## (001)-oriented Sc5TiIn6 surface [Immm], 13.3 Å slab
HISS results
DOS within ~0.2 eV of E_F: 0.379 states/eV per atom
DOS spin polarization near E_F: 0.13 %
max. atomic spin moment m_s: 1.687 Bohr magnetons